| compound | system | theory | remark | result |
|---|---|---|---|---|
| α-cristobalite SiO2(101) with 4.9 NH2 per nm² | etch step (*O)3Si(NH2) + HF(g) + NH3(g) → (*O)2SiF(NH2) + *OH + NH3(g) (HF breaking the Si-O back bond, with NH3 as the proton's relay), 1.63 nm² surface cell | HSE06-D3(BJ)//r²SCAN+rVV10 | the surface is metastable, as it has a lower form | calculated initial thin-slab band gap including surface states 6.05 eV; highest occupied level of the slab relative to the vacuum level before reaction -6.70 eV; lowest unoccupied level of the slab relative to the vacuum level before reaction -0.64 eV; calculated thin-slab band gap including surface states after the reaction step and removal of any gaseous product 5.94 eV; vacuum-aligned highest occupied level of the product slab, free of gaseous products -6.70 eV; vacuum-referenced energy of the slab's lowest unoccupied state after reaction and desorption of any volatile product -0.75 eV |
| otherwise H-terminated 4H-SiC(000$\bar{1}$) | reaction H(g) + F* → HF(g) (abstraction by a radical) at a surface C atom, a neighbouring C is H-terminated, 0.98 nm² supercell | HSE06-D3(BJ)//r²SCAN+rVV10 | its k-points omit Γ, so the gap may be too wide | calculated band gap of the thin slab before the reaction step (surface states included) 3.76 eV; highest occupied level of the slab relative to the vacuum level before the reaction -4.99 eV; slab LUMO energy relative to vacuum before the reaction step -1.22 eV; calculated electronic gap of the thin slab model with its surface states in the TS structure 2.89 eV; calculated thin-slab band gap including surface states after the reaction and removal of any gaseous product 1.95 eV; vacuum-aligned highest occupied eigenvalue of the slab in the final state without any gas-phase product -4.64 eV |
| AlN(0001) face with θ_NH$_{2}$ = 3/4 and θ_NH$_{3}$ = 1/4 on the topmost Al sites | etch step *Al + *NH2 + HI(g) → *Al-I + NH3(g) (HI turning NH2 into NH3), 1.00 nm² surface cell | HSE06-D3(BJ)//r²SCAN+rVV10 | one edge is a state of the slab's back; other bonds change too; the polar slab has an unscreened field | calculated thin-slab band gap including surface states after the reaction step and removal of any gaseous product 2.38 eV; vacuum-aligned highest occupied level of the product slab, free of gaseous products -5.54 eV; vacuum-referenced energy of the slab's lowest unoccupied state after reaction and desorption of any volatile product -3.16 eV |
| otherwise H-covered Si(001)-2×1 | reaction AlCl3(g) → AlCl2* + Cl* (dissociative adsorption) at the two atoms of one dimer (bare Si and bare Si), 2.36 nm² cell | HSE06-D3(BJ)//r²SCAN+rVV10 | its k-points omit Γ, so the gap may be too wide | calculated band gap of the thin slab before the reaction step (surface states included) 1.55 eV; highest occupied level of the slab relative to the vacuum level before the reaction -5.34 eV; slab LUMO energy relative to vacuum before the reaction step -3.79 eV; calculated band gap of the thin slab with adsorbed products (surface states included) 2.40 eV |
| bare amorphous HfO2 | reaction Hf(NMe2)4 → Hf(NMe2)3* + NMe2* (dissociative adsorption), 1.19 nm² cell | HSE06-D3(BJ)//r²SCAN+rVV10 | one patch of a glass that a learned potential made; the saddle covers only a later part of the step; the saddle may be that of another motion | calculated electronic gap of the thin slab model with its surface states in the TS structure 4.04 eV |
| amorphous Si$_{3}$N$_{4}$ with 4.3 × 10¹⁴ F/cm² and 4.3 × 10¹⁴ NH/cm² | etch step (*N)SiF3 + FNO(g) → *N(NO) + SiF4(g) (FNO breaking the last Si-N back bond; once the site has reacted with 2 HF), at the silicon atom originally bound to fluorine at 1.57, 1.58 and 1.58 Å and to nitrogen at 1.67 Å, with the 1.67 Å bond being cleaved, 1.16 nm² slab model | HSE06-D3(BJ)//r²SCAN+rVV10 | one patch of a glass that a learned potential made; one site of one small amorphous model; the surface is metastable, as it has a lower form | calculated initial thin-slab band gap including surface states 5.08 eV; highest occupied level of the slab relative to the vacuum level before reaction -6.86 eV; lowest unoccupied level of the slab relative to the vacuum level before reaction -1.79 eV |
| pristine (10$\bar{1}$0) facet of hexagonal wurtzite ZnO | etch step HF(g) → F (on 1 Zn) + H (on 1 O) (HF splitting its H-F bond, starting over Zn and O), 1.34 nm² surface cell | HSE06-D3(BJ)//r²SCAN+rVV10 | - | calculated initial thin-slab band gap including surface states 2.51 eV; highest occupied level of the slab relative to the vacuum level before reaction -6.72 eV; lowest unoccupied level of the slab relative to the vacuum level before reaction -4.21 eV; calculated thin-slab band gap including surface states with the products adsorbed 2.53 eV |
| otherwise clean GaN(11-20) | reaction H2O(g) + CH3* → OH* + CH4(g) (exchange with a surface group; the molecule's H atom bonds to the surface group's C atom, and the rest of the molecule stays on the surface) at a surface Ga atom, a neighbouring N bears H, 1.14 nm² cell | r²SCAN+rVV10 | its k-points omit Γ, so the gap may be too wide | calculated band gap of the thin slab before the reaction step (surface states included) 2.61 eV; calculated thin-slab band gap including surface states after the reaction and removal of any gaseous product 2.28 eV |
| clean (110) GaP | reaction Si (adatom) + Ga (top layer) → Si (top layer) + Ga (adatom) (incorporation of an adatom), 1.25 nm² supercell | HSE06-D3(BJ)//r²SCAN+rVV10 | its k-points omit Γ, so the gap may be too wide | calculated gap of the thin slab with its surface states (with Si as an adatom) 1.70 eV; highest occupied level of the slab (with Si as an adatom, relative to vacuum) -5.65 eV; lowest unoccupied level of the slab (with Si as an adatom, relative to vacuum) -3.95 eV; calculated gap of the thin slab with its surface states (with Si in the top layer, and the Ga atom that it displaced as an adatom nearby) 2.06 eV; highest occupied level of the slab (with Si in the top layer, and the Ga atom that it displaced as an adatom nearby, relative to vacuum) -5.49 eV; lowest unoccupied level of the slab (with Si in the top layer, and the Ga atom that it displaced as an adatom nearby, relative to vacuum) -3.43 eV |
| H-terminated Ge(100)-(2×1) (one H per dimer atom) | etch step (*Ge)2(*GeH)GeH + F(g) → (*Ge)2(*GeH)Ge• + HF(g) (F• taking H), 1.28 nm² surface cell | HSE06-D3(BJ)//r²SCAN+rVV10 | its k-points omit Γ, so the gap may be too wide | calculated initial thin-slab band gap including surface states 1.74 eV; highest occupied level of the slab relative to the vacuum level before reaction -5.12 eV; lowest unoccupied level of the slab relative to the vacuum level before reaction -3.38 eV; calculated thin-slab band gap including surface states after the reaction step and removal of any gaseous product 1.11 eV; vacuum-aligned highest occupied level of the product slab, free of gaseous products -5.12 eV; vacuum-referenced energy of the slab's lowest unoccupied state after reaction and desorption of any volatile product -4.00 eV |
| hydroxylated monoclinic ZrO2(001), with 7.5 bridging OH per nm² | reaction O-H* + HfCp(NMe2)3 → O-Hf(C5H5)(NMe2)2* + HNMe2 (first ligand exchange), 1.07 nm² supercell | HSE06-D3(BJ)//r²SCAN+rVV10 | - | calculated band gap of the thin slab before the reaction step (surface states included) 5.52 eV; highest occupied level of the slab relative to the vacuum level before the reaction -7.86 eV; slab LUMO energy relative to vacuum before the reaction step -2.33 eV; calculated thin-slab band gap including surface states after the reaction and removal of any gaseous product 3.13 eV; vacuum-aligned highest occupied eigenvalue of the slab in the final state without any gas-phase product -5.27 eV; E$_{LUMO}$ − E$_{vac}$ of the slab after reaction, with any gaseous byproduct removed -2.14 eV |
| bare MgO(100) | etch step PF3(g) → F (on 2 Mg) + PF2 (on 2 Mg and 1 O) (PF3 breaking its P-F bond), 1.41 nm² cell | HSE06-D3(BJ)//r²SCAN+rVV10 | the saddle covers only a later part of the step; the saddle may be that of another motion | calculated thin-slab bandgap (transition state, surface states included) 4.81 eV |
| a-Si$_{2}$N$_{2}$O (1.7 NH$_{2}$ nm⁻², 3.4 OH nm⁻², 3.4 NH nm⁻²) | etch step (*NH)2(*O)Si(OH) + HF(g) → (*NH)(*O)SiF(OH) + *NH2 (HF breaking the Si-N back bond, with a neighbouring group of the surface as the proton's relay), reacting Si: initial d(Si-O) = 1.62, 1.66 Å, d(Si-N) = 1.70, 1.73 Å, 1.70 Å bond broken, 1.18 nm² supercell | HSE06-D3(BJ)//r²SCAN+rVV10 | one patch of a glass that a learned potential made; one site of one small amorphous model; the surface is metastable, as it has a lower form | calculated initial thin-slab band gap including surface states 5.19 eV; highest occupied level of the slab relative to the vacuum level before reaction -6.25 eV; lowest unoccupied level of the slab relative to the vacuum level before reaction -1.06 eV |
| clean (0001) face of α-phase Al$_{2}$O$_{3}$ | etch step (*Br)2(*O)3AlBr → the surface without it + AlBr3(g) (AlBr3 leaving; once the site has reacted with 3 HBr), 1.37 nm² surface cell | HSE06-D3(BJ)//r²SCAN+rVV10 | other bonds change too | calculated thin-slab band gap including surface states after the reaction step and removal of any gaseous product 5.03 eV; vacuum-aligned highest occupied level of the product slab, free of gaseous products -6.59 eV; vacuum-referenced energy of the slab's lowest unoccupied state after reaction and desorption of any volatile product -1.57 eV |
| monolayer MoS2, with one top S in 16 missing | etch step SF6(g) → F (on 3 Mo) + SF5 (near the surface, with no covalent bond to it), where the SF5 is held as an anion (SF6 breaking its S-F bond), 1.40 nm² surface cell | r²SCAN+rVV10 | its k-points omit Γ, so the gap may be too wide | calculated initial thin-slab band gap including surface states 1.22 eV; calculated thin-slab bandgap (transition state, surface states included) 1.01 eV; calculated thin-slab band gap including surface states with the products adsorbed 0.69 eV |